Computed values

We ran r2SCAN with HSE06's shift on non-crystalline hafnium zirconium oxide (Zr/(Hf+Zr) = 0.42) (remark: a learned potential made the glass) and found that its calculated Tauc band gap is 5.173 eV and its refractive index at 633 nm is 2.151.
We ran r2SCAN with HSE06's shift on amorphous Si86Ge14 oxide (remark: a learned potential made the glass) and found that its calculated Tauc band gap is 6.314 eV and its refractive index at 633 nm is 1.490.
We ran r2SCAN with HSE06's shift on non-crystalline Al₀.₅₉Li₀.₃₄Si₀.₀₇O₁.₂ (remark: a learned potential made the glass) and found that its calculated Tauc band gap is 5.648 eV and its refractive index at 633 nm is 1.603.
We ran r2SCAN with HSE06's shift on non-crystalline Al₀.₆₄Si₀.₃₆O₁.₆₈ (remark: a learned potential made the glass) and found that its calculated Tauc band gap is 6.114 eV and its refractive index at 633 nm is 1.609.
When non-crystalline As₀.₄₈Se₀.₃₁Ge₀.₂₁ is calculated with r2SCAN with HSE06's shift (remark: a learned potential made the glass; this method failed a lab check: Tauc gap, between like materials), the calculated Tauc band gap is 1.143 eV.
We ran r2SCAN with HSE06's shift on amorphous Ge27Se73 (remark: a learned potential made the glass; this method failed a lab check: Tauc gap, between like materials) and found that its calculated Tauc band gap is 1.929 eV.
When non-crystalline Ta₀.₅₈Y₀.₃₄Zr₀.₀₈O₂.₁₂ is calculated with r2SCAN with HSE06's shift (remark: a learned potential made the glass), the calculated Tauc band gap is 4.891 eV and the refractive index at 633 nm is 2.073.
We ran r2SCAN with HSE06's shift on amorphous In51Si28Ga21 oxide (remark: a learned potential made the glass) and found that its calculated Tauc band gap is 3.108 eV and its refractive index at 633 nm is 1.865.
When non-crystalline Si₀.₇₂Ba₀.₂₃B₀.₀₅O₁.₇₅ is calculated with r2SCAN with HSE06's shift (remark: a learned potential made the glass), the calculated Tauc band gap is 6.290 eV and the refractive index at 633 nm is 1.563.
We ran r2SCAN with HSE06's shift on amorphous Ti73Al27 oxide (remark: a learned potential made the glass) and found that its calculated Tauc band gap is 4.031 eV and its refractive index at 633 nm is 2.268.
When amorphous Sb40Se37Te23 is calculated with r2SCAN with HSE06's shift (remark: a learned potential made the glass; this method failed a lab check: Tauc gap, between like materials), the calculated Tauc band gap is 1.036 eV.
We ran r2SCAN with HSE06's shift on amorphous Ta0.54Al0.29Ti0.17Ox (remark: a learned potential made the glass) and found that its calculated Tauc band gap is 4.495 eV and its refractive index at 633 nm is 2.027.
We ran r2SCAN with HSE06's shift on non-crystalline Al₀.₆₈P₀.₁₄Si₀.₁₁B₀.₀₇O₁.₆₉ (remark: a learned potential made the glass) and found that its calculated Tauc band gap is 6.298 eV and its refractive index at 633 nm is 1.582.
We ran r2SCAN with HSE06's shift on non-crystalline Nb₀.₅₁Ti₀.₂₇La₀.₂₂O₂.₁₅ (remark: a learned potential made the glass) and found that its calculated Tauc band gap is 4.297 eV and its refractive index at 633 nm is 2.189.
When non-crystalline silicon barium magnesium oxynitride (Ba/(Si+Ba+Mg) = 0.19, Mg/(Si+Ba+Mg) = 0.09, N/(N+O) = 0.59) is calculated with r2SCAN with HSE06's shift (remark: a learned potential made the glass), the calculated Tauc band gap is 4.366 eV and the refractive index at 633 nm is 1.836.
We ran r2SCAN with HSE06's shift on non-crystalline Hf₀.₇₇Ba₀.₂₃O₁.₇₇ (remark: a learned potential made the glass) and found that its calculated Tauc band gap is 5.521 eV and its refractive index at 633 nm is 1.994.
We ran r2SCAN with HSE06's shift on non-crystalline Zr₀.₃₉Al₀.₃₇Hf₀.₂₄O₁.₈₁ (remark: a learned potential made the glass) and found that its calculated Tauc band gap is 5.394 eV and its refractive index at 633 nm is 2.011.
We ran r2SCAN with HSE06's shift on non-crystalline Te₀.₄₁Ge₀.₃₂Sb₀.₂₇ (remark: a learned potential made the glass; this method failed a lab check: Tauc gap, between like materials) and found that its calculated Tauc band gap is 0.408 eV.
When non-crystalline Se₀.₅₇Sb₀.₂₇Ge₀.₀₈Te₀.₀₈ is calculated with r2SCAN with HSE06's shift (remark: a learned potential made the glass; this method failed a lab check: Tauc gap, between like materials), the calculated Tauc band gap is 1.360 eV.
We ran r2SCAN with HSE06's shift on amorphous B52Si48 oxide (remark: a learned potential made the glass) and found that its calculated Tauc band gap is 8.072 eV and its refractive index at 633 nm is 1.477.
When amorphous Si79Ba21 oxynitride with 61% N is calculated with r2SCAN with HSE06's shift (remark: a learned potential made the glass), the calculated Tauc band gap is 4.482 eV and the refractive index at 633 nm is 1.857.
When non-crystalline La₀.₈Al₀.₁₃Hf₀.₀₇O₁.₅₃ is calculated with r2SCAN with HSE06's shift (remark: a learned potential made the glass), the calculated Tauc band gap is 5.138 eV and the refractive index at 633 nm is 2.047.
We ran r2SCAN with HSE06's shift on non-crystalline Si₀.₆₈B₀.₂₂Mg₀.₁O₁.₇₉ (remark: a learned potential made the glass) and found that its calculated Tauc band gap is 7.388 eV and its refractive index at 633 nm is 1.494.
We ran r2SCAN with HSE06's shift on amorphous Al50Si50 oxynitride with 19% N (remark: a learned potential made the glass) and found that its calculated Tauc band gap is 5.606 eV and its refractive index at 633 nm is 1.684.
When non-crystalline Se₀.₅₈Ge₀.₃₅Sb₀.₀₇ is calculated with r2SCAN with HSE06's shift (remark: a learned potential made the glass; this method failed a lab check: Tauc gap, between like materials), the calculated Tauc band gap is 1.338 eV.
When amorphous Al75Ge20Zr5 oxide is calculated with r2SCAN with HSE06's shift (remark: a learned potential made the glass), the calculated Tauc band gap is 4.956 eV and the refractive index at 633 nm is 1.728.
When non-crystalline Ge₀.₄₄As₀.₂₆Se₀.₂Te₀.₁ is calculated with r2SCAN with HSE06's shift (remark: a learned potential made the glass; this method failed a lab check: Tauc gap, between like materials), the calculated Tauc band gap is 0.449 eV.
When non-crystalline silicon aluminum oxynitride (Al/(Si+Al) = 0.47, N/(N+O) = 0.28) is calculated with r2SCAN with HSE06's shift (remark: a learned potential made the glass), the calculated Tauc band gap is 5.476 eV and the refractive index at 633 nm is 1.718.
We ran r2SCAN with HSE06's shift on non-crystalline Si₀.₆₆Ge₀.₂₈Ca₀.₀₆O₁.₉₄ (remark: a learned potential made the glass) and found that its calculated Tauc band gap is 5.870 eV and its refractive index at 633 nm is 1.519.
We ran r2SCAN with HSE06's shift on non-crystalline Ta₀.₅₈Pb₀.₃₁Ge₀.₁₁O₁.₉₈ (remark: a learned potential made the glass) and found that its calculated Tauc band gap is 4.266 eV and its refractive index at 633 nm is 2.103.
We ran r2SCAN with HSE06's shift on non-crystalline La₀.₅Te₀.₅O₁.₇₅ (remark: a learned potential made the glass) and found that its calculated Tauc band gap is 3.778 eV and its refractive index at 633 nm is 2.029.
When non-crystalline S₀.₆₄Ge₀.₃₆ is calculated with r2SCAN with HSE06's shift (remark: a learned potential made the glass; this method failed a lab check: Tauc gap, between like materials), the calculated Tauc band gap is 2.372 eV.